Computed values

non-crystalline In-Ga oxide of metal composition In:Ga = 1:2, O atom (bonded to 2 In and 1 Ga; 3.30 Å from the defect) at an O vacancy (charge +2; the missing O was bonded to 1 In and 2 Ga; nearest metals Ga at 2.0 Å, Ga at 2.3 Å, In at 2.5 Å, Ga at 2.9 Å and Ga at 3.1 Å)
functional: LAK on r2SCAN geometries
remark: such values missed their lab check; a learned potential made the glass
¹⁷O quadrupolar coupling constant C_Q: 4.01 MHz

amorphous organosilicate dielectric (SiCOH) containing one -CH3 group per silicon atom (simulated as Si<sub>22</sub>C<sub>22</sub>O<sub>33</sub>H<sub>66</sub>), reaction Si-O + H2S → Si-SH + H-O of one molecule with one Si-O bond, one site picked for a low-lying TS, d(Si–O) = 1.64 Å, ∠Si–O–Si = 127°, attacked Si bound to 3 O + 1 C, leaving O to 2 Si
functional: r2SCAN on r2SCAN+rVV10 geometries
remark: the same calculation in r2SCAN+rVV10 missed its lab check on reaction energies; the glass is a bond-switching model
ΔE<sub>r</sub> with respect to the isolated gas molecule and the empty glass host (exothermic if < 0): 0.79 eV

diamond-cubic Ge (#227), C-vacancy complex, at the measured lattice, charge -2, spin 1, about Cs symmetry, nucleus: Ge with 4 Ge at 2.46 to 2.49 Å, 7.11 Å from the atom with the most spin, mean of 2 alike
functional: PBEsol on HSE06 geometries
remark: the isotropic part lacks core polarization
isotropic component of the germanium-73 hyperfine tensor: -3.83 MHz
anisotropic ⁷³Ge hyperfine coupling constant b (A∥ = a + 2b): -0.95 MHz

aqueous cleavage of the Zn-O bond of Zn(OH)(H2O)2-OSn(OH)3 (a cluster model of an oxide of In, Ga, Zn or Sn, such as IGZO or ITO) by HF with H3O⁺, 3 additional explicit water molecules, 1 M preassociated etchant, incoming ligand binds to the metal first
functional: ωB97M-V/C-PCM//B3LYP-D4
remark: this method missed its lab check; the change with temperature is unreliable; the metal has fewer neighbors than in many solids, so may react far more easily than its film; the metal may hold too few waters; ωB97M-V's barriers on metals are below measured ones; forms with a further bridge, which can be much lower, were left out
log10 of the per-bond transition state theory rate in s⁻¹ at 80 °C with 1 M preformed etchant complex: 4.7

rutile GeO2 (P42/mnm), Ga on Ge's site next to Si on Ge's site, charge 0, spin 1/2, about Cs symmetry, nucleus: Si with 6 O at 1.74 to 1.84 Å, part of the defect, 1.84 Å from the atom with the most spin
functional: DD-PBE0 on HSE06 geometries
remark: the isotropic part lacks core polarization
isotropic part of the ²⁹Si hyperfine tensor: 19.5 MHz
axial component b of the ²⁹Si hyperfine tensor (A∥ = a + 2b): -0.49 MHz

YCoSi2 (Cmcm)
functional: TASK
remark: not checked against measurements
Sharvin conductance per unit area through the (001) plane: 0.748 ×10¹⁵ S/m²
Sharvin conductance per unit area through the (100) plane: 0.623 ×10¹⁵ S/m²
Sharvin conductance per unit area through the (010) plane: 0.323 ×10¹⁵ S/m²
Sharvin conductance per unit area through the (110) plane: 0.612 ×10¹⁵ S/m²
Sharvin conductance per unit area through the (101) plane: 0.698 ×10¹⁵ S/m²
Sharvin conductance per unit area through the (011) plane: 0.733 ×10¹⁵ S/m²

slab model of the tetragonal HfO<sub>2</sub> (101) surface (P42/nmc, free-standing, 5 cation layers), orientation given for a 3.6 × 3.6 × 5.2 Å bulk cell, top and bottom each with 4 × (O exchanged for 2 F) per 45 Å²
functional: one-shot HSE06 on r2SCAN+rVV10 orbitals and geometries
remark: this method missed its lab check; it may have no barrier to the lower form; only metastable; the k-mesh can miss a band edge
ionisation energy from the bulk band edge (mean of both faces): 8.99 eV

amorphous indium gallium zinc oxide with an atomic ratio of In:Ga:Zn = 1:1:2, O atom (bonded to 1 In, 1 Ga and 1 Zn; 2.95 Å from the defect) at an O vacancy (charge +2; the missing O was bonded to 2 In, 1 Ga and 1 Zn; nearest metals In at 2.3 Å, Zn at 2.5 Å, Ga at 2.8 Å, In at 2.8 Å and Ga at 3.0 Å)
functional: HSE06 on r2SCAN geometries
remark: such values missed their lab check; a learned potential made the glass
¹⁷O quadrupolar coupling constant C_Q: 4.63 MHz

breakdown of CCHC(CC)CC already adsorbed on Al/Ru-terminated RuAl(110) into CCHCCC* and C2*
functional: harmonic transition-state theory on RPBE//rev-vdW-DF2
base-10 logarithm of the forward reaction rate constant in s⁻¹ at 200 °C: 1.5
base-10 logarithm of the forward reaction rate constant in s⁻¹ at 300 °C: 3.6
base-10 logarithm of the forward reaction rate constant in s⁻¹ at 400 °C: 5.1
log10 of the reverse rate constant in s⁻¹ at 300 °C, per site at unit coverages: 4.8

4H-SiC slab with SiO<sub>2</sub>-covered polar surfaces, O atom (bonded to 2 Si at 1.60 to 1.76 Å with an angle of 116°; 2.9 Å from the defect's centre; 0.4 Å into the amorphous SiO2 from the interface at the C face (000-1) of 4H-SiC) at a Si vacancy (charge -1; spin moment 1 μB; 1.4 Å into the 4H-SiC from the interface at the C face (000-1) of 4H-SiC) in a stack
functional: r2SCAN ΔSCF on HSE06 geometries
remark: atoms' shifts narrowly missed their lab check; one small model of the interface; the mean of any spin-split line; atoms move off their sites
O 1s core-level shift with respect to the mean binding energy in the interior of a-SiO<sub>2</sub> without the defect: -2.27 eV

the aqueous cleavage of the Si-N bond of Si(NH2)(OH)2-N(SiH3)2 (a cluster model of silicon nitride) by H2PO4⁻, 3 further explicit waters, etchant at 1 mol/L, associative path
functional: ωB97M-V/C-PCM//B3LYP-D4
remark: this method missed its lab check; the change with temperature is unreliable; probably overstates the barrier, as another protonated group would leave first; ωB97M-V's Si-N barriers are far below those from measured etch rates
per-bond log10 TST rate (rate in s⁻¹) for 1 M etchant at T = 80 °C: 5.9
per-bond log10 TST rate (rate in s⁻¹) for 1 M etchant at T = 160 °C: 5.2

c-BN, complex of a substitutional S impurity at the N site and a B monovacancy, charge -1, spin 1/2, about C3v symmetry, nucleus: B with 3 N at 1.54 to 1.57 Å and 1 S at 1.84 Å, 1.84 Å from the atom with the most spin, mean of 3 alike
functional: DD-PBE0 on HSE06 geometries
a<sub>iso</sub>(¹¹B): -2.82 MHz
axial part b of the boron-11 hyperfine tensor (where A∥ = a + 2b): 1.38 MHz
boron-11 quadrupole coupling constant (QCC): -0.33 MHz
integrated spin magnetization in the atom's Voronoi volume: 0.014 electrons

the reaction 5 MoO2Br2(g) + 8 SiHCl3(g) + 18 H2(g) → Mo5Si3(s) + 5 SiBr2(g) + 24 HCl(g) + 10 H2O(g)
functional: ωB97M-V with measured sublimation enthalpies and rev-vdW-DF2's formation energy of the solid
remark: this method missed its lab check
enthalpy of reaction at 298 K: 9.92 eV

reaction AlH2* + CuI* → AlH2I* + Cu* on Cu(111)
functional: RPBE//rev-vdW-DF2
activation barrier with respect to the separately adsorbed reactants: 0.14 eV

corundum (Al<sub>2</sub>O<sub>3</sub>), complex of a substitutional N impurity at the O site and a Cu interstitial defect, charge -1, spin 1/2, about C1 symmetry, nucleus: Cu with 1 N at 1.93 Å, 3 O at 2.01 to 2.29 Å and 2 Al at 2.12 to 2.25 Å, part of the defect, 2.12 Å from the atom with the most spin
functional: hybrid DFT (HSE06)
remark: transition-metal guests' couplings missed their lab check; this charge is never the stable one
isotropic ⁶³Cu HFCC: 2569 MHz
axial hyperfine parameter b of copper-63 (A∥ = a<sub>iso</sub> + 2b): 72.5 MHz

amorphous InGaZnO<sub>4</sub> generated with a cooling rate of 270 K/ps, O atom (neighbours Ga at 1.82 Å (which has 4 O), Zn at 1.95 Å (4 O), In at 2.09 Å (3 O); 2.6 Å from the defect) at an O vacancy (charge 0; the missing O was bonded to 1 In and 3 Zn; nearest metals In at 1.4 Å, Zn at 1.7 Å, Zn at 2.1 Å, Zn at 2.4 Å and Ga at 3.7 Å)
functional: LAK with a full core hole on r2SCAN geometries
remark: such values missed their lab check; a learned potential made the glass
O K-edge XAS onset shift vs. the same atom in the defect-free structure: 0.06 eV
O K-edge XANES centroid shift (same atom, with defect minus without): 0.02 eV

MFM capacitor at V = 0 (film: Pca21 ZrO<sub>2</sub> (001), both electrodes: TiN (111) with Ti termination), 8 cation planes thick, rock-salt TiN strained to fit the film, abrupt single-domain model, polarization counted from cubic fluorite, with 1 O removed for each outermost cation at its top interface, polarized toward the top interface
functional: PBEsol with a finer k-mesh on r2SCAN+rVV10 geometries
remark: the same calculation in HSE06 missed its lab check; a band edge is near the Fermi level in r2SCAN+rVV10, so carriers may spill into the film; electrons in the film probably pin an interface's barrier; the film became distorted at an interface
E<sub>C</sub> − E<sub>F</sub> at the interface that the polarisation points away from: 0.74 eV
Φ<sub>n</sub> (P pointing toward the interface): 0.16 eV
hole Schottky barrier height with polarization pointing away from the interface: 3.12 eV
hole barrier height for polarization directed toward the interface: 3.70 eV

V_O + N near the Si<sub>4</sub>O<sub>5</sub>N<sub>2</sub>/Si(001) interface, 0.3 Å into the a-Si<sub>4</sub>O<sub>5</sub>N<sub>2</sub> from interface 1
functional: DFT (r2SCAN)
remark: one site in one model; shallow levels aren't counted
defect charge stable across the Si bandgap: -1 e

hexagonal Ti<sub>2</sub>AlN (#194), substitutional Ir impurity at the Al site
functional: RPBE on r2SCAN geometries
remark: not checked against measurements
solution energy of Ir relative to bulk Ir and bulk Al: -0.25 eV

reaction Ir(cod)(Cp)* → Ir(Cp)* + cod* on Ir(211) precovered with 7.7 NH per nm², 1.82 nm² cell, cod: 1,5-cyclooctadiene
functional: harmonic transition-state theory on RPBE//rev-vdW-DF2
remark: an adsorbate's ring lies on the surface, and has nearly left its metal; DFT didn't follow the whole path; may be too fast, as any rise to the separated fragments isn't counted; the reactant is unbound in this method, so this means little
base-10 logarithm of the forward reaction rate constant in s⁻¹ at 200 °C: 13.0
base-10 logarithm of the forward reaction rate constant in s⁻¹ at 300 °C: 13.1
base-10 logarithm of the forward reaction rate constant in s⁻¹ at 400 °C: 13.1

gas-phase reaction of the rhodium amidinate complex Rh(Me-amd)(CO)<sub>2</sub> with atomic fluorine to form Rh(CH<sub>3</sub>NC(CH<sub>2</sub>)NCH<sub>3</sub>)(CO)<sub>2</sub> and HF, Me-amd: N,N'-dimethylacetamidinate
functional: ωB97M-V//ωB97X-D3(BJ)
remark: this method missed its lab check on transition metals' reaction enthalpies
heat of reaction ΔH at 298 K: -156.1 kJ/mol
ΔG of reaction at 100 °C and 1 bar: -161.4 kJ/mol
ΔG of reaction at 200 °C and 1 bar: -163.4 kJ/mol
ΔG of reaction at 300 °C and 1 bar: -165.6 kJ/mol
ΔG of reaction at 400 °C and 1 bar: -167.9 kJ/mol

silicon (100) surface in the 2×1 reconstruction with one chlorine atom at each end of every dimer, etch step (*Si)2(*SiCl)SiCl + HCl(g) → (*Si)2SiCl2 + *SiHCl (HCl breaking the Si-Si dimer bond; doped with As; As in place of a subsurface Si, two bonds from the site), simulation box with 1.18 nm² in-plane area
functional: transition-state theory on rev-vdW-DF2//r2SCAN+rVV10
remark: r2SCAN+rVV10 missed its lab check on barriers; a lower path may exist; a state is metallic, and so sensitive to the k-mesh; for very heavy doping, and the dopant's effect is uncertain by about 0.1 eV
log10(r/s⁻¹) for barrier crossing per vacant site from the gas at 1 Torr and 25 °C: -20.5
log10(r/s⁻¹) for barrier crossing per vacant site from the gas at 1 Torr and 250 °C: -10.5
log10(r/s⁻¹) for barrier crossing per vacant site from the gas at 1 Torr and 600 °C: -5.1
common logarithm of the rate coefficient in s⁻¹ for crossing the barrier from the adsorbed state at 25 °C: -14.4

tetragonal Al<sub>3</sub>Ti (#139), randomly placed interstitial N atoms, D0₂₂-type, defect-to-lattice-site ratio 6.2:100
functional: DFT-PBEsol
ρ: 3.47 g/cc
relative volume difference from the pristine crystal with the same number of sites (uncertain by 0.5 percentage points or more): 1.7 %

Cd-doped layered hexagonal ZnS (25% of cation sites, layers held flat), zero external stress, random alloy modelled by one Zn<sub>36</sub>Cd<sub>12</sub>S<sub>48</sub> SQS
functional: HSE06 on r2SCAN+rVV10 geometries
remark: this method missed its lab check
theoretical bandgap (counting any defect levels): 2.50 eV